Computed values

At the HSE06 level, S-site P ($\mathrm{P_{S}}$) (site 4 of 4) in Zn$_3$Al$_2$S$_6$ in R3, rhombohedral (with 4.17% phosphorus) shows a computed largest energy gap near the Fermi level of 3.183 eV, a computed energy of the lowest unoccupied state relative to the highest occupied state of 0.472 eV, a cell spin magnetic moment of 1 μ_B and a maximum atom-resolved spin moment of 0.215 μ_B.
At the PBEsol level, a neutral missing Li atom ($\mathrm{V_{Li}}$) in LiAl (lithium aluminide) in R$\bar{3}$m, rhombohedral (biaxially strained by +2% in the (111) plane, cell of 32 atoms) shows an electronic density of states near the Fermi level (within about 0.4 eV) of 0.147 states/eV per atom.
At the r²SCAN level, a (100) slab of beta-cesium chromium trichloride (film 18.6 angstroms in thickness) (remark: not the ground state) shows a CBM depth below vacuum of 2.8 eV.
According to PBEsol, byströmite (magnesium antimonate) has a unit-cell parameter a of 4.688 Å and a unit-cell parameter c of 9.332 Å. As measured, it has a = 4.68, c = 9.21 Å (byströmite, tapiolite type).